Simulation summary

| Compound | Symmetry | System | expt. | Method | Result |
|---|---|---|---|---|---|
| MgZn4O5 | P21 | - | Zn0.8Mg0.2O (alloy, wurtzite, P63mc): optical gap = 3.75 eV (film, 300 K, nominal composition, Mg fraction 0.1725 by EDX, Tauc plot of absorption) | HSE | calculated band gap 3.1 eV |
| Li₂Ba(O₂)₂ | C2/c, #15 | - | - | HSE | calculated band gap 4.8 eV |
| Cs₄Pr₆OsI₁₃ | C2/m, #12 | (11-1) surface plane | - | r2SCAN+rVV10 | surface energy 0.2 J/m2 |
| LiZnBeAlS₄ | Pc, #7 | - | - | r2SCAN, averaged at 300 K, over all directions | mean hole mass 1.28 mₑ |
| Tl4PbTe3 | I4/mcm | - | - | r2SCAN+rVV10 | bulk modulus 33 GPa |
| Hf₃O₃N₂ | Cmc2₁, #36 | - | - | r²SCAN | magnetic moment 0.0 μB/atom |
| PbI₂ | Cccm, #66 | - | PbI2 (P-3m1): band gap = 2.32 eV (298 K, direct) | HSE | calculated least direct gap 2.40 eV |
| chalcopyrite CuAlTe₂ | - | - | density = 5.47 g/cm³ (chalcopyrite, 298 K) | r²SCAN | density 5.24 g/cm³; energy above competing phases -35 meV/atom; cohesive energy 3.43 eV/atom |
| Ac₂O₃ | P-3m1, #164 | - | density = 9.19 g/cm³ (hexagonal, 293 K) | r²SCAN | density 9.09 g/cm³; cohesive energy 6.71 eV/atom |
| NaTi₂W₄Bi₂ | I4/mmm, #139 | - | - | r²SCAN | shear modulus 33 GPa; Young's modulus 89 GPa |
| Al₂Si₂O₇ | Fd-3m, #227 | - | - | r²SCAN | volume 8 Å³/atom |
| LiMgInTe₃ | C222₁, #20 | (130) surface plane, against: water | - | HSE06, as a correction to r2SCAN+rVV10 | ionisation energy by HSE06 6.12 eV; electron affinity by HSE06 3.53 eV |